Calculated properties

NpNiSi₃ (I4mm, #107) | r2SCAN meta-GGA | unscreened Drude plasma frequency ħω_p 3.99 eV | lowest principal unscreened plasma frequency 2.52 eV | lowest plasmon frequency 17.16 eV | solar absorptance αs (opaque) 44 % | visible light transmittance of a 10 nm film 19 % | spectral width of the hyperbolic regime 0.00 eV
Sr2Pt2Au (Immm) | r2SCAN meta-GGA | unscreened Drude plasma frequency ħω_p 4.00 eV | lowest principal unscreened plasma frequency 3.17 eV | lowest plasmon frequency 7.44 eV | −ε1/ε2 at 633 nm 0.17 | solar absorptance αs (opaque) 51 % | visible light transmittance of a 10 nm film 41 %
Mg₆ZnGa (I4/mmm, #139) | r2SCAN meta-GGA | unscreened Drude plasma frequency ħω_p 7.76 eV | lowest principal unscreened plasma frequency 7.68 eV | lowest plasmon frequency 11.70 eV | −ε1/ε2 at 633 nm 2.3 | solar absorptance αs (opaque) 12 % | visible light transmittance of a 10 nm film 19 %
Ba₂Pd₃Au (R3̄m, #166) | r2SCAN meta-GGA | unscreened Drude plasma frequency ħω_p 3.49 eV | lowest principal unscreened plasma frequency 3.17 eV | lowest plasmon frequency 7.47 eV | solar absorptance αs (opaque) 50 % | visible light transmittance of a 10 nm film 27 % | spectral width of the hyperbolic regime 0.00 eV
SrRuZn₂Ga (P4/mmm, #123) | r2SCAN meta-GGA | unscreened Drude plasma frequency ħω_p 4.19 eV | lowest principal unscreened plasma frequency 3.80 eV | lowest plasmon frequency 12.36 eV | onset of interband transitions 0.60 eV | solar absorptance αs (opaque) 59 % | visible light transmittance of a 10 nm film 42 %
Nb3Cu2N (P4132) | r2SCAN meta-GGA | unscreened Drude plasma frequency ħω_p 2.04 eV | lowest plasmon frequency 15.00 eV | solar absorptance αs (opaque) 41 % | visible light transmittance of a 10 nm film 20 % | ⟨ε2^inter⟩ (800–2500 nm) 44
MgFe3Rh4 (Pmmm) | r2SCAN meta-GGA | unscreened Drude plasma frequency ħω_p 4.52 eV | lowest principal unscreened plasma frequency 4.29 eV | solar absorptance αs (opaque) 42 % | visible light transmittance of a 10 nm film 14 % | spectral width of the hyperbolic regime 0.00 eV | ⟨ε2^inter⟩ (800–2500 nm) 21
Ti5VC3 (C2/m) | r2SCAN meta-GGA | unscreened Drude plasma frequency ħω_p 3.07 eV | lowest principal unscreened plasma frequency 2.81 eV | lowest plasmon frequency 9.52 eV | solar absorptance αs (opaque) 50 % | visible light transmittance of a 10 nm film 27 % | spectral width of the hyperbolic regime 0.00 eV
Pt₅AuZn₆ (Cmmm, #65) | r2SCAN meta-GGA | unscreened Drude plasma frequency ħω_p 7.28 eV | lowest principal unscreened plasma frequency 6.36 eV | lowest plasmon frequency 15.53 eV | −ε1/ε2 at 633 nm 0.48 | solar absorptance αs (opaque) 34 % | visible light transmittance of a 10 nm film 34 %
Sr₂Pt₄AgIn₃ (P4̄m2, #115) | r2SCAN meta-GGA | unscreened Drude plasma frequency ħω_p 4.08 eV | lowest plasmon frequency 11.04 eV | −ε1/ε2 at 633 nm 0.45 | solar absorptance αs (opaque) 36 % | visible light transmittance of a 10 nm film 34 % | spectral width of the hyperbolic regime 0.00 eV
VCuAl₂ (P4/mmm, #123) | r2SCAN meta-GGA | unscreened Drude plasma frequency ħω_p 3.49 eV | lowest principal unscreened plasma frequency 3.10 eV | lowest plasmon frequency 17.77 eV | solar absorptance αs (opaque) 49 % | visible light transmittance of a 10 nm film 26 % | spectral width of the hyperbolic regime 0.00 eV
Mn₂NiPd₅ (I4/mmm, #139) | r2SCAN meta-GGA | unscreened Drude plasma frequency ħω_p 5.85 eV | solar absorptance αs (opaque) 37 % | visible light transmittance of a 10 nm film 19 % | spectral width of the hyperbolic regime 0.00 eV | ⟨ε2^inter⟩ (800–2500 nm) 26
Au₂AlSn₂ (Cmc2₁, #36) | r2SCAN meta-GGA | unscreened Drude plasma frequency ħω_p 3.76 eV | lowest principal unscreened plasma frequency 2.51 eV | lowest plasmon frequency 13.08 eV | −ε1/ε2 at 633 nm 0.31 | solar absorptance αs (opaque) 37 % | visible light transmittance of a 10 nm film 21 %
Ba₅Al₅Sn (P6̄m2, #187) | r2SCAN meta-GGA | unscreened Drude plasma frequency ħω_p 2.26 eV | lowest principal unscreened plasma frequency 2.05 eV | lowest plasmon frequency 10.07 eV | solar absorptance αs (opaque) 49 % | visible light transmittance of a 10 nm film 28 % | spectral width of the hyperbolic regime 0.00 eV
Sc₃AgC (I4/mcm, #140) | r2SCAN meta-GGA | unscreened Drude plasma frequency ħω_p 2.38 eV | lowest plasmon frequency 13.10 eV | solar absorptance αs (opaque) 55 % | visible light transmittance of a 10 nm film 25 % | spectral width of the hyperbolic regime 0.00 eV | ⟨ε2^inter⟩ (800–2500 nm) 15
LaScS₂ (R3̄m, #166) | r2SCAN meta-GGA | unscreened Drude plasma frequency ħω_p 5.23 eV | lowest principal unscreened plasma frequency 5.07 eV | lowest plasmon frequency 11.87 eV | −ε1/ε2 at 633 nm 1.8 | solar absorptance αs (opaque) 34 % | visible light transmittance of a 10 nm film 77 %
SiBiP (P3m1) | r2SCAN+rVV10 | unscreened Drude plasma frequency ħω_p 5.52 eV | lowest principal unscreened plasma frequency 0.38 eV | lowest plasmon frequency 16.53 eV | onset of interband transitions 1.28 eV | solar absorptance αs (opaque) 49 % | visible light transmittance of a 10 nm film 51 %
Ba₂In₃Ge (Pmm2, #25) | r2SCAN meta-GGA | unscreened Drude plasma frequency ħω_p 2.57 eV | lowest principal unscreened plasma frequency 2.34 eV | lowest plasmon frequency 10.33 eV | solar absorptance αs (opaque) 55 % | visible light transmittance of a 10 nm film 33 % | spectral width of the hyperbolic regime 0.00 eV
Cu₂NiSn (Pmmn, #59) | r2SCAN meta-GGA | unscreened Drude plasma frequency ħω_p 6.45 eV | lowest principal unscreened plasma frequency 5.77 eV | lowest plasmon frequency 15.02 eV | −ε1/ε2 at 633 nm 0.33 | solar absorptance αs (opaque) 35 % | visible light transmittance of a 10 nm film 36 %
TiNi12Sn3 (P4/mmm) | r2SCAN meta-GGA | unscreened Drude plasma frequency ħω_p 2.04 eV | lowest principal unscreened plasma frequency 1.79 eV | lowest plasmon frequency 16.12 eV | −ε1/ε2 at 633 nm 0.50 | solar absorptance αs (opaque) 35 % | visible light transmittance of a 10 nm film 23 %
CaGa₃Ge (Cm, #8) | r2SCAN meta-GGA | unscreened Drude plasma frequency ħω_p 4.65 eV | lowest principal unscreened plasma frequency 3.06 eV | lowest plasmon frequency 13.37 eV | solar absorptance αs (opaque) 40 % | visible light transmittance of a 10 nm film 14 % | spectral width of the hyperbolic regime 0.04 eV
Zr₄In₅Ga₂ (P2/m, #10) | r2SCAN meta-GGA | unscreened Drude plasma frequency ħω_p 2.44 eV | lowest principal unscreened plasma frequency 1.68 eV | lowest plasmon frequency 14.34 eV | solar absorptance αs (opaque) 45 % | visible light transmittance of a 10 nm film 19 % | spectral width of the hyperbolic regime 0.00 eV
YAgSb2 (P4/nmm) | r2SCAN meta-GGA | unscreened Drude plasma frequency ħω_p 4.53 eV | lowest principal unscreened plasma frequency 1.85 eV | lowest plasmon frequency 14.87 eV | solar absorptance αs (opaque) 46 % | visible light transmittance of a 10 nm film 28 % | spectral width of the hyperbolic regime 0.49 eV
ZrTi2Fe3 (P4/mmm) | r2SCAN meta-GGA | unscreened Drude plasma frequency ħω_p 5.26 eV | lowest principal unscreened plasma frequency 4.80 eV | lowest plasmon frequency 15.39 eV | solar absorptance αs (opaque) 42 % | visible light transmittance of a 10 nm film 24 % | spectral width of the hyperbolic regime 0.00 eV
ScMg₂Co (P4mm, #99) | r2SCAN meta-GGA | unscreened Drude plasma frequency ħω_p 4.24 eV | lowest principal unscreened plasma frequency 3.91 eV | lowest plasmon frequency 12.54 eV | −ε1/ε2 at 633 nm 0.05 | solar absorptance αs (opaque) 39 % | visible light transmittance of a 10 nm film 26 %
Mg₂In₅Bi₅ (C2/m, #12) | r2SCAN+rVV10 | unscreened Drude plasma frequency ħω_p 3.49 eV | lowest principal unscreened plasma frequency 2.57 eV | lowest plasmon frequency 12.22 eV | −ε1/ε2 at 633 nm 0.41 | solar absorptance αs (opaque) 31 % | visible light transmittance of a 10 nm film 14 %
Ta₂Co₃Ni₃ (Pmmm, #47) | r2SCAN meta-GGA | unscreened Drude plasma frequency ħω_p 2.92 eV | lowest principal unscreened plasma frequency 2.74 eV | lowest plasmon frequency 17.01 eV | solar absorptance αs (opaque) 39 % | visible light transmittance of a 10 nm film 9 % | spectral width of the hyperbolic regime 0.00 eV
SrRuRhAs₂ (I4̄m2, #119) | r2SCAN meta-GGA | unscreened Drude plasma frequency ħω_p 3.44 eV | lowest principal unscreened plasma frequency 2.54 eV | lowest plasmon frequency 15.70 eV | solar absorptance αs (opaque) 53 % | visible light transmittance of a 10 nm film 30 % | spectral width of the hyperbolic regime 0.00 eV
Y₂MgPt₄Al₃ (P4̄m2, #115) | r2SCAN meta-GGA | unscreened Drude plasma frequency ħω_p 4.41 eV | lowest principal unscreened plasma frequency 3.68 eV | lowest plasmon frequency 15.30 eV | −ε1/ε2 at 633 nm 0.54 | solar absorptance αs (opaque) 37 % | visible light transmittance of a 10 nm film 38 %
ZnTi₂Se₄ (Fd3̄m, #227) | r2SCAN meta-GGA | unscreened Drude plasma frequency ħω_p 1.26 eV | lowest plasmon frequency 18.75 eV | solar absorptance αs (opaque) 72 % | visible light transmittance of a 10 nm film 52 % | ⟨ε2^inter⟩ (800–2500 nm) 6.0
Pd₄Si (Cmmm, #65) | r2SCAN meta-GGA | unscreened Drude plasma frequency ħω_p 5.43 eV | lowest principal unscreened plasma frequency 4.69 eV | −ε1/ε2 at 633 nm 0.20 | solar absorptance αs (opaque) 39 % | visible light transmittance of a 10 nm film 28 % | spectral width of the hyperbolic regime 0.00 eV
Cr₂Ir (Fd3̄m, #227) | r2SCAN meta-GGA | unscreened Drude plasma frequency ħω_p 4.52 eV | lowest plasmon frequency 12.93 eV | solar absorptance αs (opaque) 32 % | visible light transmittance of a 10 nm film 8 % | ⟨ε2^inter⟩ (800–2500 nm) 71